Simulation summary

ωB97M-V//ωB97X-D3(BJ) gives gaseous Mo(NH3) (name: amminemolybdenum) (remark: not checked against measurements) a vertical photodetachment energy of the anion (loosely associated fragments) of 0.86 eV.
CCSD(T)//ωB97X-D3(BJ) gives gaseous MoCpMe(CO) (name: carbonyl(cyclopentadienyl)(methyl)molybdenum) (remark: not checked against measurements) an anion VDE of 1.67 eV.